DFT results

formula; symmetry; system; theory; remark; result
CuAl2; I4/mcm; free-standing 4.8 nm thick (110) film, 45 atomic layers, both faces Al-terminated and cut 1.35 Å above the next Al layer, 300 K, current along [001]; PBEsol on rescaled r2SCAN geometries; not checked against measurements; "Sharvin conductance per width G_Sh/W at a Fermi-level offset of -0.2 eV 54.0 G₀/nm; Sharvin conductance per width G_Sh/W at a Fermi-level offset of -0.1 eV 55.3 G₀/nm; Sharvin conductance per width G_Sh/W at a Fermi-level offset of +0.1 eV 55.5 G₀/nm; Sharvin conductance per width G_Sh/W at a Fermi-level offset of +0.2 eV 54.2 G₀/nm"
monolayer GeS (SnS type); -; at -2% biaxial strain, in a form that is relaxed from a start with the two planes slid opposite ways, and the metals close together between the chalcogens, on the polar form's lattice; r2SCAN+rVV10; "not checked against measurements; the gap closes away from the polar form, so it's sensitive to the k-mesh"; energy referenced to the polar state 70.72 meV per 4-atom cell
4H-carborundum; -; substitutional vanadium impurity at the silicon site complexed with a substitutional fluorine impurity at the carbon site, 4H polytype, charge -1, spin 3/2, on the hexagonal site of Si and the quasi-cubic site of C, about Cs symmetry, nucleus: F with 1 Si at 1.62 Å and 1 V at 1.97 Å, part of the defect, 1.97 Å from the atom with the most spin; r2SCAN on HSE06 geometries; in a test radical the isotropic part was over 25% off the all-electron value; "isotropic ¹⁹F hyperfine coupling constant 35.2 MHz; anisotropic hf coupling A_aniso of ¹⁹F (A∥ = A_iso + 2A_aniso) 21.5 MHz"
cubic diamond (carbon); -; interstitial carbon complexed with a substitutional aluminum impurity, charge 0, spin 1/2, about C1 symmetry, nucleus: C with 4 C at 1.42 to 1.57 Å and 1 Al at 2.24 Å, 2.2 Å from the atom with the most spin; r2SCAN on HSE06 geometries; -; net spin within the atom's Voronoi cell 0.035 electrons
clean (111) surface of copper; -; "W atom (in ClO2W; bonded to 2 O and Cl, and to Cu of the surface) of reacted WO2Cl2 (split into ClO2W (on Cu) and Cl (on Cu)), at a coverage of 1.14/nm²"; r2SCAN ΔSCF on r2SCAN+rVV10 geometries; "not checked against measurements; other products may be lower; less sure for a transition metal in a compound"; "E_B(W 4f7/2) + Φ(adsorbate-free surface) − E_B(W 4f7/2, W bonded to 2 O and 2 Cl in WO2Cl2 gas) -4.48 eV; W 4f7/2 core-level shift excluding final-state screening (vs. W coordinated to 2 O and 2 Cl in WO2Cl2 gas, adsorbate-free substrate work function added) -0.84 eV; final-state (screening) part of the W 4f7/2 shift (relative to W bonded to 2 O and 2 Cl in gaseous WO2Cl2, after adding the adsorbate-free surface's work function) -3.64 eV"
pristine Ge(100) in the p(2×2) buckled-dimer reconstruction after an uptake of 3.1 HCl nm⁻²; -; recoil ejection of Cl from the surface, PKA: outermost Cl with 1 Cl–Ge bond to the surface, direction: outward normal, cell: 1.28 nm², temperature: 0 K; r²SCAN; -; "interatomic distance in the Cl–Ge bond to the surface before momentum transfer 2.19 Å; QTAIM charge of the kicked Cl atom prior to the kick -0.53 e"
GaAs (F-43m) with Hg replacing 3.12% of the Ga atoms (6.9×10²⁰ cm⁻³); -; periodic neutral impurities, r2SCAN lattice of the undoped host, spin-orbit coupling neglected; LAK on r2SCAN geometries; not checked against measurements; cell volume times rms matrix element of the dopant potential between valence states separated by 0.55 Å⁻¹ and lying 0.27 eV from the band edge 120 eV Å³
non-crystalline Si2N2O with functional groups at areal densities of 1.7 nm⁻² (NH2), 3.4 nm⁻² (OH) and 3.4 nm⁻² (NH); -; "etch step (*O)2Si(OH)2 + H2O(g) + H2O(g) → (*O)Si(OH)3 + *OH + H2O(g) (H2O breaking the Si-O back bond, with a second H2O as the proton's relay; once the site has reacted with 1 H2O), at the silicon atom originally bound to oxygen at 1.61, 1.62, 1.64 and 1.65 Å, with the 1.65 Å bond being cleaved, 1.18 nm² slab model"; rev-vdW-DF2//r2SCAN+rVV10; "not checked against measurements; a better way to the gas may need less; its edge-sharing tetrahedra may be unusually reactive; one patch of a glass that a learned potential made; one site of one small amorphous model; the reference surface relaxed to a lower form; the surface is metastable, as it has a lower form"; desorption energy of the gas-phase product 0.43 eV